Ga2S3 (R-3c), on the lattice of In2S3 by hybrid DFT (HSE06) -> computed bandgap 0.00 eV [measured: unstrained Ga2S3 (α, monoclinic, Cc): optical gap = 3.44 eV]
Cd5S4Se (Imm2), -2.4% uniaxial strain along [001] by DFT (PBEsol) -> largest Se–ligand distance in the first coordination shell 2.625 Å, average transverse strain 1.019 %
Ca6Fe3MnO12 (No. 5) by PBE+U -> magnetization M 0.04 Bohr magnetons per atom
PdPtS2Se2, freestanding sheet, uniaxially strained by +2.25% along a shortest lattice vector, transverse dimensions unchanged by HSE06@PBE -> electron affinity 4.04 eV
LiNi2Si (No. 194) by SevenNet-l3i5 (machine-learned potential) -> Voigt–Reuss–Hill shear modulus 53.28 GPa, VRH Young's modulus 140.5 GPa, C11 246.2 GPa, C12 115.8 GPa, C13 78.53 GPa, C33 161.3 GPa
ordered Ti0.5Hf0.5O2 (No. 65), -1.6% (001) biaxial strain by DFT (LDA) (remark: doubtful) -> conduction-band effective mass 0.93 m_0
ordered Hf0.5Ti0.5NbO4 (No. 35) by DFT (PBEsol) (remark: doubtful) -> near-EF spin polarization 37.99 %
NbO5V (No. 8), -3.6% (001) biaxial strain by PET-MAD-S 1.6 (machine-learned potential) -> cell volume per atom 13.0 Å³ per atom